DFT results

When a Si dopant on a Hf site (SiHf) in ferroelectric orthorhombic HfO₂ (charge state -1, C1 symmetry) is calculated with RPBE at r2SCAN's lattice, the mean distance from Si to 3 O neighbours (for the defect's Si) is 1.724 Å.

When the complex formed by a C dopant on an O site and a Si dopant on an Al site (CO–SiAl) in corundum (Al₂O₃) (charge state +1, C1 symmetry) is calculated with HSE06 at r2SCAN's lattice, the mean distance from Si to 3 O neighbours (for the defect's Si) is 1.783 Å and the bond length C-Si (at the defect) is 1.828 Å.

When the complex formed by a N dopant on an O site and a Si dopant on an Al site (NO–SiAl) in rhombohedral LaAlO₃ (space group R3̄c, no. 167) (charge state +4, C1 symmetry) is calculated with HSE06 at r2SCAN's lattice, the mean distance from Si to 3 O neighbours (for the defect's Si) is 1.600 Å and the mean distance from N to 2 O neighbours (for the defect's N) is 1.431 Å.